formula; system; theory; ionization potential (IP) [eV]
βII-lithium zinc silicate; (010) facet; DFT (r2SCAN); 6.2